DFT results

At the DFT-r2SCAN level, HfGe₂ (hafnium germanide) (No. 63) (biaxially strained by -4.5% in the (010) plane) (remark: without LO-TO splitting) shows a highest optical phonon frequency at Γ of 277 cm⁻¹.
At the DFT-HSE06 level, the Hf-Fe compound HfFe₅ (No. 216) shows a magnetization M of 2.05 μB/atom.
According to DD-r2SCANH, rocksalt BaO (No. 225) (biaxially strained by -0.5% in the (001) plane) has a calculated minimum direct energy gap of 4.133 eV. In the lab, unstrained BaO (NaCl type, Fm-3m) shows a smallest direct gap of 3.98 eV (single crystal, 2 K, direct gap at X point).
At the DFT-HSE06 level, GaNbO₄ (gallium niobium oxide) (No. 18) shows a calculated bandgap energy of 3.69 eV.
According to DFT-PBEsol, VFeSb (F-43m) (+1.5% uniaxial strain along [001]) has a calculated minimum direct energy gap of 0.931 eV.
According to HISS, Cs₂TeS₂ (No. 36) has a calculated bandgap energy of 2.53 eV.
According to DFT-HSE06, PbGaAlTe₄ (lead gallium aluminum telluride) (No. 125) (remark: without LO-TO splitting) has a highest optical phonon frequency at Γ of 340 cm⁻¹.
At the DFT-HSE06 level, Y₄Zr₄Pb₃Sb (yttrium zirconium lead antimonide) (No. 107) shows a N(E) within ~0.4 eV of EF of 0.561 states/eV per atom.
According to HSE12s+SOC, the W-Cu-In compound WCu₂In (No. 123) (lattice fixed to that of WIr₂In) has a N(E) within ~0.2 eV of EF of 0.325 states/eV per atom and a Fermi velocity averaged over the Fermi surface of 6.367 10⁵ m/s.
At the r2SCAN+D3(BJ)-ATM level, ordered Rb₀.₈K₀.₂H (No. 166) shows a V/N of 25.5 A^3/atom.
According to GFN1-xTB (tight binding), B₂NP (No. 115) (+1% [001] uniaxial strain) has a V/N of 8.9 A^3/atom.
At the DFT-r2SCAN level, Lu₄PAsBiSb (No. 10) (lattice fixed to that of Sc₄PAsBiSb) shows a N(E) within ~0.2 eV of EF of 0.149 states/eV per atom.
According to DFT-PBEsol, Hf2Ta2CN3 (P4mm) has a lowest Γ-point phonon frequency excluding acoustic modes (imaginary reported as negative) of 98.66 cm⁻¹.
According to PET-MAD-S 1.6 (machine-learned potential), Pb₃CdSe₄ (lead cadmium selenide) (No. 166) has an enthalpy of formation of -0.67 eV per atom.
At the DFT-PBEsol level, PbZn4Te5 (Imm2) shows an enthalpy of formation of -0.31 eV per atom.
At the DFT (LDA) level, As₄Te₄SeS (No. 10) shows a CBM effective mass of 0.09 m_0.